Calculated properties

r²SCAN+rVV10 gives KPaAs₂ [R3̄m] (at 600 K) a lattice thermal conductivity within one 100 nm grain (a) of 3.1 W/(m K), a lattice thermal conductivity within one 100 nm grain (b) of 3.1 W/(m K) and a lattice thermal conductivity within one 100 nm grain (c) of 0.65 W/(m K).